Calculated properties

Crystal & Space group & Method & Result \\
\hline
ScPt5Sb & P4/mmm & r2SCAN+D3(BJ) & density of states within about 0.2 eV of the Fermi level 0.149 states/eV per atom \\
VRhTe & F-43m & GGA-PBEsol & bulk modulus 136 GPa \\